Computed values

## Be2InSi2N5 in Pna2_1
r2SCAN meta-GGA results
crystallographic density Dx: 4.49 g cm⁻³
formation energy ΔEcp relative to the most competing phases: 114 meV per atom
cohesive energy Ec: 5.35 eV atom⁻¹